Task: estimate the HSE06 result for Cs3PrAc2Te6 [C2/m] (remark: 4f levels left out).
Answer: theoretical minimum vertical gap between the valence and conduction bands 2.64 eV, theoretical E_gap with SO coupling 2.02 eV and theoretical direct gap Eg,dir with spin-orbit coupling included 2.46 eV